Crystal & Space group & System & Method & Result \\
\hline
CsCl-type MgTb & - & Mn$_{\mathrm{Mg}}$, x_Mn = 25% & r2SCAN & DOS near E$_F$ (about ±0.4 eV) 2.079 states/eV per atom; spin polarisation near the Fermi level -56.69 %; net spin magnetisation per cell 28.89 Bohr magnetons; highest spin moment of any atom 5.988 Bohr magnetons \\
Ca$_6$YSe$_8$ & Fm$\bar{3}$m, #225 & - & LDA & DOS near E$_F$ (about ±0.4 eV) 0.392 states/eV per atom \\
Mg$_2$HfGa$_5$ & P$\bar{1}$, #2 & V$_{\mathrm{Mg}}^{0}$, 32-atom simulation cell & PBEsol & DOS near E$_F$ (about ±0.4 eV) 0.368 states/eV per atom \\
CaAu$_7$ & Fm$\bar{3}$m, #225 & - & PBEsol & DOS near E$_F$ (about ±0.4 eV) 0.333 states/eV per atom \\
TaNi$_2$Te$_3$ & P2$_1$/m, #11 & - & r²SCAN+D3(BJ) & DOS near E$_F$ (about ±0.4 eV) 0.520 states/eV per atom \\
Pt$_7$Cu$_2$ & P$\bar{3}$1m, #162 & - & HISS & DOS near E$_F$ (about ±0.4 eV) 0.584 states/eV per atom \\
Mg$_2$PdZn$_5$ & I4/mmm, #139 & V$_{\mathrm{Mg}}^{0}$, 32-atom simulation cell & PBEsol & DOS near E$_F$ (about ±0.4 eV) 0.307 states/eV per atom \\
CaZnIn & Pnma, #62 & V$_{\mathrm{Ca}}^{0}$, 24-atom simulation cell & PBEsol & DOS near E$_F$ (about ±0.4 eV) 0.456 states/eV per atom \\